Ru(0001) with one top-layer Ru atom replaced by Ir | BEEF-vdW on rescaled rev-vdW-DF2 geometries (remark: the same calculation in rev-vdW-DF2 missed its lab check on pure metals) | Ir_Ru defect formation energy with chemical potentials from solid Ir and solid Ru -0.32 eV | segregation energy ΔE$_{seg}$ referenced to a like site 4.2 Å beneath the surface (negative values favour this site) -0.10 eV
Sc substituting for one Ir atom 0.7 Å beneath the stepped Ir(211) surface | RPBE on rescaled rev-vdW-DF2 geometries (remark: the same calculation in rev-vdW-DF2 missed its lab check on pure metals) | Sc_Ir defect formation energy with chemical potentials from solid Sc and solid Ir -2.78 eV | segregation energy ΔE$_{seg}$ referenced to a like site 4.6 Å beneath the surface (negative values favour this site) -1.00 eV